First-principles data

[r²SCAN+rVV10] unsupported 6-cation-layer (001) slab cleaved from ferroelectric o-HfO2 (Pca21), polar axis c, each side gains 1 HF for every 26 Å² cell, face names follow the film's polarization when cut (remark: not checked against measurements; the film left that phase as it relaxed, and what it became depends on the search; sensitive to the arrangement of H; the k-mesh can miss a band edge): ionisation energy (polarization's positive face) = 7.30 eV, ionisation energy (polarization's negative face) = 6.21 eV, electron affinity (polarization's positive face) = 3.05 eV, electron affinity (polarization's negative face) = 1.96 eV, computed band gap (counting any surface states) = 4.25 eV
[one-shot HSE06 on r²SCAN+rVV10 orbitals and geometries] a free-standing (011) film of 7 cation layers cut from polar orthorhombic (Pca21) ZrO2, polar axis c, bare (remark: not checked against measurements; it may have no barrier to the lower form; only metastable; the k-mesh can miss a band edge): ionisation energy (polarization's positive face) = 5.37 eV, ionisation energy (polarization's negative face) = 7.00 eV, electron affinity (polarization's positive face) = 1.50 eV, electron affinity (polarization's negative face) = 3.13 eV, computed band gap (counting any surface states) = 3.87 eV
[r²SCAN+rVV10] substrate-free Hf0.5Zr0.5O2 film 6 cation layers thick, cut parallel to the (100) plane of the monoclinic P21/c crystal, Hf and Zr on alternating planes, each surface covered with 2 H2O per 27 Å² cell (remark: the same calculation in HSE06 missed its lab check; sensitive to the arrangement of H; the k-mesh can miss a band edge): ionisation energy (from the bulk band edge, mean of both faces) = 6.76 eV
[one-shot HSE06 on r²SCAN+rVV10 orbitals and geometries] freestanding (100)-oriented film of θ-phase Al2O3 (C2/m, 6 cation layers thick), indexed using lattice parameters 11.8, 2.9 and 5.6 Å, 2×1 simulation cell, 5 H2O per 33 Å² added to each of the two surfaces (remark: not checked against measurements; some molecules are loosely bound and turn easily; sensitive to the arrangement of H; the k-mesh can miss a band edge): ionisation energy (face with the higher vacuum level) = 5.66 eV, ionisation energy (face with the lower vacuum level) = 5.63 eV, electron affinity (face with the higher vacuum level) = 0.73 eV, electron affinity (face with the lower vacuum level) = 0.70 eV, computed band gap (counting any surface states) = 4.93 eV
[r²SCAN+rVV10] unsupported (101) slab of rutile TiO2 (space group P42/mnm) containing 6 cation layers, 2×1 cell, with 2 × (O replaced by 2 F) on each face per 50 Å² cell (remark: not checked against measurements; the k-mesh can miss a band edge): ionisation energy (mean of both faces) = 8.26 eV, electron affinity (mean of both faces) = 5.83 eV, computed band gap (counting any surface states) = 2.43 eV
[one-shot HSE06 on r²SCAN+rVV10 orbitals and geometries] a free-standing (11-20) film of 3 cation layers cut from α (corundum, R-3c) Ga2O3, indexed on a 5.0 × 5.0 × 13.4 Å cell, bare (remark: not checked against measurements; it may have no barrier to the lower form; only metastable; the k-mesh can miss a band edge): ionisation energy (mean of both faces) = 8.26 eV, electron affinity (mean of both faces) = 5.01 eV, computed band gap (counting any surface states) = 3.25 eV